{"compound": "EuN3Re", "space_group": "C2/c", "method": "DFT (r2SCAN)", "electron effective mass at 2° from [10−1] [m₀]": 1.4, "me* along b [m₀]": 2.2, "effective electron mass at 26° to the ab-plane normal [m₀]": 2.6}
{"compound": "YAgGe2", "space_group": "P21/m", "method": "DFT (r2SCAN)", "4d-projected local density of states at the Fermi level per eV per yttrium atom": 0.26, "4d-projected local density of states at the Fermi level per eV per silver atom": 0.041, "4s-projected local density of states at the Fermi level per eV per germanium atom": 0.027, "4p-projected local density of states at the Fermi level per eV per germanium atom": 0.18}